Crystal, Theory, Fluorine-silicon distance in the activated complex (bond being broken) [Å], "Imaginary frequency of the transition state (magnitude, rigid slab) [cm^-1]", q_Bader(ads) at the TS [e], Change in forward activation energy on including zero-point energy [eV]
"F–Si bond cleavage in adsorbed SiF on Rh(100), leaving F* and Si*", rev-vdW-DF2, 2.56, 140, 0.25, -0.04